* C<sub>6</sub>H<sub>4</sub>F<sub>4</sub>Br<sub>2</sub>P<sub>2</sub> [#2], at 1.5 gigapascals: RS-DDH computed E<sub>g</sub> 4.5 eV
* Ga<sub>2</sub>Zn<sub>2</sub>N<sub>2</sub>SO [#6]: DFT (LDA) computed E<sub>g</sub> 0.3 eV
* ordered ScAs<sub>0.5</sub>Sb<sub>0.5</sub> [#166], (10-10) in-plane biaxial strain of +1.5%: SCAN computed E<sub>g</sub> 0.0 eV
* Ca2Au4AgSn3 [P-4m2]: DFT-HSE06 computed E<sub>g</sub> 0.0 eV